The fluorine–arsenic complex (F(N)–As(N)) in gallium nitride (charge +1, spin 1/2, about C1 symmetry, nucleus: Ga with 4 N at 1.93 to 1.95 Å, 5.1 Å from the atom with the most spin) was studied in DD-PBE0 on HSE06 geometries (remark: this charge is never the stable one), where its quadrupole coupling eQVzz/h of ⁶⁹Ga equals -5.56 MHz and its net spin on the atom (in its Voronoi cell) equals 0.008 electrons.
Within r2SCAN on HSE06 geometries, Li on Ga's site next to S on O's site in β-Ga2O3 (C2/m) (charge -1, spin 1/2, on the Ga site with 4 O at a mean 1.84 Å and the O site with 3 Ga at a mean 1.91 Å, about Cs symmetry, nucleus: Ga with 5 O at 1.94 to 2.13 Å and 1 S at 2.30 Å, 2.3 Å from the atom with the most spin, mean of 2 alike) (remark: this charge is never the stable one) is found to have a quadrupole coupling eQVzz/h of ⁶⁹Ga of -12.0 MHz and a net spin on the atom (in its Voronoi cell) of -0.005 electrons.